First-principles data

Formula & Case & Functional & Remark & Result \\
\hline
a-InGaZnO (In:Ga:Zn = 4:2:3) & In atom (bonded to 5 O; to 6 O without the defect; 2.72 Å from the defect) at an O vacancy (charge +2; the missing O was bonded to 2 In, 1 Ga and 1 Zn; nearest metals In at 2.0 Å, Zn at 2.3 Å, Ga at 2.3 Å, In at 2.7 Å and In at 3.4 Å) & r²SCAN & such values missed their lab check, which had only other elements; a learned potential made the glass; the structure isn't a minimum in HSE06 & ¹¹⁵In NQCC (C_Q) 302 MHz; quadrupolar asymmetry 0.33 \\
amorphous InGaZnO4 & In atom (bonded to 5 O; 2.63 Å from the defect) at an O vacancy holding two H (charge +2; as one H on metal and a hydroxyl; the missing O was bonded to 3 In and 1 Zn; nearest metals In at 1.8 Å, Zn at 2.0 Å, In at 2.4 Å, In at 2.6 Å and Ga at 3.5 Å) & r²SCAN & such values missed their lab check, which had only other elements; a learned potential made the glass; includes a lasting rearrangement of the glass & ¹¹⁵In NQCC (C_Q) 249 MHz; quadrupolar asymmetry 0.51 \\
amorphous In-Ga-Zn oxide (In:Ga:Zn = 4:1:1) & In atom (bonded to 6 O at 2.06 to 2.43 Å) (the higher in coupling of 2 such), defect-free, quenched sample 3 & HSE06 on r²SCAN geometries & such values missed their lab check, which had only other elements; a learned potential made the glass & ¹¹⁵In NQCC (C_Q) 332 MHz \\
amorphous In-Ga-Zn oxide (In:Ga:Zn = 3:1:2) & In atom (bonded to 5 O at 2.05 to 2.34 Å), defect-free, quenched sample 5 & HSE06 on r²SCAN geometries & such values missed their lab check, which had only other elements; a learned potential made the glass & ¹¹⁵In NQCC (C_Q) -147 MHz \\